First-principles data

formula, space group, system, method, remark, result
amorphous phase of In-Ga-Zn-O with 10:1:1 cation stoichiometry, -, "O atom (neighbours In at 2.15 Å (which has 5 O), In at 2.15 Å (5 O), In at 2.16 Å (5 O), In at 2.26 Å (6 O)), defect-free, quenched sample 5, 1 eV broadening, energy scale calibrated to ZnO's measured peak", r²SCAN with half a core hole, not checked against measurements; a learned potential made the glass, peak cross-section of the O K-edge absorption (1st of 3 peaks) 1.18 Mb; peak cross-section of the O K-edge absorption (2nd of 3 peaks) 0.80 Mb; peak cross-section of the O K-edge absorption (3rd of 3 peaks) 0.86 Mb
gaseous Hf(NMe2)3(NSi2H6)⁺, -, "doublet, rearranged, cation of: tris(dimethylamido)(disilylamido)hafnium", ωB97X-D3(BJ), -, Hirshfeld charge on the Hf atom 0.71 e; Hirshfeld spin population on the Hf atom 0.01
a-Ga2O3, -, "O atom (bonded to 3 Ga at 1.91 to 1.94 Å), defect-free, quenched sample 5", r²SCAN with semicore states, such values missed their lab check; a learned potential made the glass, quadrupole coupling C_Q of ¹⁷O 5.77 MHz
vacant O site near the boundary between a nitrided SiO2 film and the polar faces of the 4H polytype of SiC, -, "2.1 Å into the amorphous SiO2 from interface 1, the Si face, (0001), of 4H-SiC against nitrided SiO2, total charge +1, reaction: Si-H-Si → Si-Si + H on a nearby anion", HISS + transition-state theory with a kT/h prefactor, one path at one site in one model; not checked against measurements, log10 of the zero-point-corrected forward rate per second (at 125 °C) -23.3; log10 of the zero-point-corrected forward rate per second (at 400 °C) -8.3; log10 of the zero-point-corrected reverse rate per second (at 125 °C) -2.6; log10 of the zero-point-corrected reverse rate per second (at 400 °C) 3.9
wurtzite-type Al0.67Sc0.33N(0001) capacitor with Ti-terminated TiN(111) electrodes at zero bias, -, "8 cation planes thick, ordered alloy with zigzag chains of the rarer cation, rock-salt TiN strained to fit the film, abrupt single-domain model, with Pt in place of the metal of the electrode's first plane at its top interface, polarized away from the top interface", RPBE on r²SCAN+rVV10 geometries, the same calculation in HSE06 missed its lab check; the electrode is strained by up to 5.6%; an electrode reconstructed, electron barrier (interface that the polarization points away from) 1.50 eV; electron barrier (interface that the polarization points toward) 1.53 eV; hole barrier (interface that the polarization points away from) 1.47 eV; hole barrier (interface that the polarization points toward) 1.45 eV
ferroelectric orthorhombic HfO2, -, "magnesium-hydrogen pair (Mg_Hf–H_i), charge 0, spin 1/2, about C1 symmetry, nucleus: O with 3 Hf at 2.02 to 2.21 Å, 2.6 Å from the atom with the most spin", DD-PBE0 on HSE06 geometries, this charge is never the stable one; the electron may be partly the host's own, isotropic ¹⁷O hyperfine coupling a -12.1 MHz; axial ¹⁷O hyperfine coupling b (A∥ = a + 2b) -12.3 MHz; quadrupole coupling eQVzz/h of ¹⁷O 1.90 MHz; net spin on the atom (in its Voronoi cell) 0.070 electrons
diamond cubic Si, -, "gold-tin pair (Au_Si–Sn_Si), charge +1, spin 1, about C3v symmetry, nucleus: Si with 4 Si at 2.36 to 2.37 Å, 5.73 Å from the atom with the most spin, mean of 3 alike", HSE06, the ground state is unsure; the isotropic part lacks core polarization, isotropic ²⁹Si hyperfine coupling a -5.80 MHz; axial ²⁹Si hyperfine coupling b (A∥ = a + 2b) -1.69 MHz
interstitial H in amorphous InGaZnO4 of low density (5.53 g/cm³), -, mean over sites, HISS + transition-state theory with r²SCAN prefactors, a learned potential made the glass; not checked against measurements; only 11 of 32 sites gave a value; in r2SCAN it would probably ionise first at some sites; a larger cell would probably lower r2SCAN's barrier at some sites, "log10 of the lowest-barrier hop's rate per second (charge -1, from H on metal to a hydroxyl, at 250 °C) 0.9"
a-GaF3, -, "ligand transfer F* + Si(CH3)4 → CH3* + SiF(CH3)3, which hands CH3 to a top Ga atom (originally bonded to 5 F), 1.39 nm² cell", RPBE//r²SCAN+rVV10, not checked against measurements; one site of one small amorphous model, "adsorption energy before reaction (negative if bound) 0.26 eV; reaction energy (from the separated reactants to the adsorbed products, before desorption) 0.36 eV; reaction energy (from the separated reactants to the separated products, in the surface's lowest form found) -1.27 eV"
LaCl3(s), P63/m, etch reaction LaCl3(s) + HNMe2(g) → LaCl2(NMe2)(g) + HCl(g), RPBE//r²SCAN+rVV10, only r2SCAN+rVV10 has a lab check's verdict, overall reaction energy per atom removed 2.76 eV
bare (110)-oriented RuO2 surface, -, "ordered monolayer of the sulfonic acid C6H6O3S (R-SO3H → RSO3* + H*, R = phenyl, H* on a surface anion), 5.1 molecules per nm², 2 per cell", rev-vdW-DF2, "this kind of calculation missed its lab check; r2SCAN+rVV10's magnetism here may be an artefact; such changes were mostly too negative; not every molecule is bonded to the surface; without spin, though the layer may be magnetic", change in work function on coating 0.73 eV
Ge interstitial in a-SiOCN with 11% H, -, "charge 0, mean over cells", HSE06 on r²SCAN geometries, not checked against measurements; the glass is a bond-switching model; a lower path may be missing, barrier to migrate 10 Å from its lowest site 2.76 eV